Simulation summary

Q: What does r2SCAN+rVV10 give for triclinic LiI3·2H2O [P1]?
A: The magnetic moment per atom is 0.00 Bohr magnetons per atom.

Task: estimate the GGA-PBEsol result for hexagonal TiVB4 [P6/mmm].
Answer: resistivity of a square wire of width 8 nm at 300 K 17.4 μΩ-cm

Task: estimate the r²SCAN result for hexagonal RaAgAu [P-6m2] (wavelength: 633, thickness: 10).
Answer: b* 4, chroma in the L*a*b* color space 6, α_sol (flat surface) 46 %, light transmittance τ_v of a layer of thickness 10 nm under daylight illumination 35 %, width of the photon-energy interval showing hyperbolic behaviour 0.00 eV and difference in %R between polarizations (λ = 633 nm) 26 points

Q: What does the Wannier-Mott model (on r2SCAN's masses and permittivity) give for monoclinic LiSbS2 [Cc]?
A: The exciton radius in the hydrogenic Wannier-Mott model is 34.6 Å and the Wannier–Mott exciton Rydberg energy Ry* is 0.022 eV.

Q: What does r²SCAN give for Y2BeMoO7 [Cm]?
A: The magnetic moment per atom is 0.00 Bohr magnetons per atom.

Q: What does r2SCAN with independent particles and rev-vdW-DF2's gap, where absorption reaches 1 per μm give for GaTeI [Pna21] (gap: own, wavelength: 589, thickness: 500) (remark: by direct transitions alone, 0.17 eV above the indirect gap)?
A: The optical absorption edge taken at α = 1 μm⁻¹ is 1.24 eV.

Q: What does PBE0 give for hexagonal In2AsP3O12 [P63]?
A: The V/N is 13.5 Å^3/atom.

Q: What does GGA-PBEsol give for Sr2MgMoN4 [P3121]?
A: The magnetic moment per atom is 0.00 Bohr magnetons per atom.

Q: What does r²SCAN give for orthorhombic CsNbN2 [Ima2] (no spin)?
A: The heat of formation is -1.01 eV/atom.

Task: estimate the r²SCAN result for orthorhombic Sr2PbSi2 [Cmmm].
Answer: heat of formation -0.52 eV/atom

Task: estimate the GGA-PBEsol result for hexagonal KNaSn [P63/mmc] (wavelength: 1064, thickness: 10).
Answer: minimum plasma energy over polarizations 2.15 eV, power reflection coefficient at 1064 nm 50 %, plasmonic quality factor −ε_1/ε_2 at 1064 nm 1.65, lightness index L* 85, a* (+ red, − green) -6 and b* 8

Q: What does HSE06 give for trigonal Cs3Ta3O6(BO3)2 [P31m]?
A: The calculated bandgap energy is 4.41 eV.

Q: What does r²SCAN give for tetragonal HoZnSbO [P4/nmm]?
A: The heat of formation is -1.88 eV/atom.

Q: What does r2SCAN, of the electrons alone, at long wavelengths give for rhombohedral CsNa(BF4)2 [R-3]?
A: The index of refraction is 1.339 and the Δn is 0.010.

Q: What does HSE06 give for CsSn2IBr4 [I4/mcm]?
A: The calculated direct band gap is 2.66 eV.

Q: What does r2SCAN+rVV10 give for hexagonal Y2IrI2 [P63/mmc]?
A: The transport spin polarization (negative if minority spins dominate) is 0.0 %, the root-mean-square Fermi speed ⟨v_F²⟩^(1/2) is 3.71 10⁵ m/s, the resistivity × mean free path (ρλ) is 37.0 10⁻¹⁶ Ω m², the ρλ figure of merit along the optimum axis is 29.9 10⁻¹⁶ Ω m² and the highest Drude plasma frequency along any direction is 2.73 eV.

Q: What does GGA-PBEsol give for orthorhombic ThAuSn [Imm2]?
A: The resistivity of a square wire of width 8 nm at 300 K is 103.4 μΩ-cm.

Task: estimate the r2SCAN, of the electrons alone, at long wavelengths result for B2 lithium chloride.
Answer: Δn 0.000 and index of refraction 1.710
As measured, LiCl (NaCl type, Fm-3m) has a refractive index of 1.662 (at 589 nm, 291 K).

Q: What does GGA-PBEsol give for hexagonal Ti2GeN [P63/mmc]?
A: The ρ is 6.07 g cm⁻³ and the DOS at E_F is 0.50 per eV per atom.

Q: What does r2SCAN+rVV10, for the best-conducting or the mean polarisation give for monoclinic Na3Cu4S4 [P2/m]?
A: The first plasmon energy E_p (best-conducting or mean polarisation) is 1.64 eV.

Q: What does time-dependent LDA give for monoclinic RaBe2Cl6 [C2]?
A: The position of the main maximum of −Im(1/ε) in TD-DFT is 22.8 eV.

Task: estimate the GGA-PBEsol result for Zr3InH [Pm-3m].
Answer: ω_ln 15.9 meV, London penetration depth λ_L in the clean limit 64 nm, coherence length ξ of the defect-free superconductor 109 nm, spread of SC gap Δ(k) over the FS 25 % and product λ⟨ω²⟩ of EPC constant and mean square phonon frequency 316 meV²

Q: What does PBEsol with the coupling to phonons, with spin-orbit coupling give for BaLa3Bi4 [Pm-3m]?
A: The electronic specific heat coefficient γ including spin-orbit coupling is 11.71 mJ/(mol K²).

Q: What does the Bethe-Salpeter equation (on r2SCAN's bands) give for tetragonal AgGaBr4 [P-42c]?
A: The S_1 exciton binding energy (BSE) is 0.586 eV, the energy separation from S_1 to the first bright excitonic state is 0.000 meV, the total oscillator strength of the lowest bright exciton is 0.90 per nm³ and the oscillator strength of the first bright exciton along its strongest polarization direction is 2.7 per nm³.

Task: estimate the r2SCAN, of the electrons alone, at long wavelengths result for cubic Ra2LuPaO6 [Fm-3m].
Answer: index of refraction 2.040 and Δn 0.000

Q: What does r²SCAN give for SrCuSeF [P4/nmm]?
A: The heat of formation is -2.26 eV/atom.

Task: estimate the r²SCAN result for hexagonal HgTaS2 [P-6m2].
Answer: ρ 8.20 g cm⁻³, decomposition energy ΔE_d (compound minus competing phases) 33 meV per atom, cohesive energy of the solid 4.47 eV/atom and DOS at E_F 0.55 per eV per atom

Task: estimate the r2SCAN+rVV10 result for orthorhombic LaPdSi3 [Cmmm].
Answer: V/N 19.2 Å^3/atom

Task: estimate the GGA-PBE result for Tl2PtHfS4 [I4/mcm].
Answer: V/N 25.7 Å^3/atom

Q: What does HSE06 give for tetragonal BaZn2ThO5 [P4/mmm]?
A: The calculated direct band gap is 4.00 eV.

Task: estimate the r²SCAN result for rhombohedral Ca4NiO6 [R-3c].
Answer: ρ 3.96 g cm⁻³, decomposition energy ΔE_d (compound minus competing phases) -9 meV per atom and cohesive energy of the solid 5.37 eV/atom

Q: What does r²SCAN give for trigonal LaSiAsO6 [P312]?
A: The ρ is 5.34 g cm⁻³, the decomposition energy ΔE_d (compound minus competing phases) is 97 meV per atom and the cohesive energy of the solid is 5.82 eV/atom.